{"compound": "In2AlP2Sb", "space_group": "I-4m2", "method": "LDA", "electron effective mass m* [m₀]": 0.06}
{"compound": "CsCl-type RuGa", "method": "PBEsol", "bulk elastic modulus [GPa]": 227}